Simulation summary

formula, case, functional, remark, "core-level Al 2p3/2 binding energy (from the vacuum level of the adsorbate-free surface, calibrated to one measured line) [eV]"
hydroxyl-covered α-Al2O3(1-102) bearing 4.1 bridging and 4.1 terminal OH per nm², "surface Al atom (bonded to 5 O, and to F of the adsorbate; 1.6 Å below the adsorbate-free surface's top heavy atom) beside reacted HF (split into F (on Al) and H (on O)), adsorbate coverage of 0.82 per nm²", PBEsol ΔSCF on r2SCAN+rVV10 geometries, "its lab check passed, but had no case like this; its calibration, in a metal, may not carry over; other products may be lower", 79.06